First-principles data

Ag10In3SnSb2 (space group Pm), neutral O interstitial, 32-atom cell
functional: r2SCAN+D3(BJ)-ATM
N(E) within ~0.4 eV of E_F: 0.285 states/eV per atom

AlB2-type ScB₂
functional: r2SCAN+SOC
N(E) within ~0.4 eV of E_F: 0.265 states/eV per atom

Mo5Cr3N8 (space group P3m1), S substituting for N (site 7 of 8), 12.5% S
functional: PBEsol
N(E) within ~0.4 eV of E_F: 0.604 states/eV per atom

Ir1 Ta1 (space group Pmma, #51)
functional: r²SCAN
N(E) within ~0.4 eV of E_F: 0.731 states/eV per atom

Al4 Pd1 Si1 (space group R3̄m, #166), Zn_Al (4-fold site), 1/16 substitution
functional: PBEsol
remark: doubtful
N(E) within ~0.4 eV of E_F: 0.343 states/eV per atom

As2 Hf1 Ti2 Zr1 (space group I4mm, #107), Ti_Zr⁰, 30-atom simulation cell
functional: SOGGA11
N(E) within ~0.4 eV of E_F: 0.603 states/eV per atom

La3 P1 Se2 (space group Immm, #71), V_P⁰, 30-atom simulation cell
functional: TASK
N(E) within ~0.4 eV of E_F: 0.467 states/eV per atom

Ga3 Zn7 (space group P1̄, #2)
functional: N12
N(E) within ~0.4 eV of E_F: 0.271 states/eV per atom